When InAl3AsSb3(010) (space group Cm) (8.7 Å film) is calculated with PET-OMAD-S (machine-learned potential), the surface energy per unit area is 0.53 J m-2.

We ran HSE06 on neutral Vac_Sc (4-fold site) in Sc6RuCo intermetallic (space group I4/mmm) (32-atom cell, from the pure elements) (remark: doubtful: it includes the strain energy of another functional's geometry) and found that its formation enthalpy is 2.96 eV.

We ran PBEsol on palladium platinum boride (PdPt5B4) (space group C2) and found that its longitudinal wave velocity of the polycrystalline aggregate is 4.856 km s⁻¹, its transverse acoustic velocity v_T in polycrystalline form is 2.318 km s⁻¹ and its θ_D from elastic constants is 338.6 K.

When a (010) slab of CoCuInBi intermetallic (space group Pmc21) (5.5 Å film) is calculated with r²SCAN (remark: doubtful: it includes the strain energy of another functional's geometry), the surface energy per unit area is 0.27 J m-2.